* NaPdF6 (R-3): r²SCAN net magnetic moment μ 0.12 μB/atom